Computed values

ordered Zr₄.₅Ti₀.₅In [No. 47]; linear response in PBEsol; electron-phonon coupling constant λ: 0.80
AlB2-type TiB₂ [No. 191]; linear response in r2SCAN; electron-phonon coupling constant λ: 0.12